{"formula": "amorphous In-Ga-Zn oxide (In:Ga:Zn = 4:2:3)", "case": "O atom (bonded to 2 In and 1 Ga; 2.73 Å from the defect) at interstitial H (charge -1; as H on metal; nearest metals In at 1.8 Å, In at 2.0 Å, Ga at 2.8 Å, Zn at 3.3 Å and Zn at 3.4 Å)", "xc": "LAK on r2SCAN geometries", "remark": "such values missed their lab check; a learned potential made the glass; usually not the lowest form at this charge; includes a lasting rearrangement of the glass", "¹⁷O quadrupolar coupling constant C_Q [MHz]": 4.71}